Simulation summary

Within r2SCAN+rVV10, the etch step (*O)SiF3 + HCl(g) + NH3(g) → *OH + NH3(g) + SiClF3(g) (HCl breaking the last Si-O back bond, with NH3 as the proton's relay; once the site has reacted with 2 HF) on hydroxylated (101) face of α-cristobalite (SiO2) bearing 4.9 Q³ silanols per nm² (1.63 nm² cell) is found to have an equilibrium length of the product's new O-H bond of 0.96 Å.